DFT results

isolated neutral Ca–Ag diatomic system, lowest-lying state found, measured from the free-atom dissociation limit by scalar-relativistic PBE0 (remark: not checked against measurements) -> interaction energy (0.6 Å apart) 955.6 eV, interaction energy (0.7 Å apart) 550.4 eV, interaction energy (0.8 Å apart) 323.2 eV, interaction energy (0.9 Å apart) 198.0 eV, interaction energy (1 Å apart) 125.9 eV, interaction energy (1.1 Å apart) 82.00 eV
isolated neutral Hf–Pb diatomic system, lowest-lying state found, measured from the free-atom dissociation limit by scalar-relativistic CCSD(T) (remark: not checked against measurements; lacks spin-orbit coupling, which matters here) -> interaction energy (2 Å apart) 3.414 eV, interaction energy (2.2 Å apart) -0.176 eV, interaction energy (2.4 Å apart) -1.660 eV
isolated neutral Cu–Ta diatomic system, lowest-lying state found, measured from the free-atom dissociation limit by scalar-relativistic CCSD(T) (remark: not checked against measurements; lacks spin-orbit coupling, which matters here; less sure, as one determinant describes the pair poorly) -> interaction energy (1 Å apart) 142.4 eV, interaction energy (1.1 Å apart) 86.62 eV, interaction energy (1.2 Å apart) 52.99 eV, interaction energy (1.3 Å apart) 32.59 eV, interaction energy (1.4 Å apart) 20.15 eV
an isolated pair of neutral N and Mo atoms, lowest electronic state found, relative to the separate atoms by scalar-relativistic Hartree-Fock (remark: not checked against measurements) -> interaction energy (0.45 Å apart) 829.7 eV, interaction energy (0.5 Å apart) 617.5 eV, interaction energy (0.6 Å apart) 354.7 eV, interaction energy (0.7 Å apart) 203.9 eV, interaction energy (0.8 Å apart) 114.9 eV, interaction energy (0.9 Å apart) 63.88 eV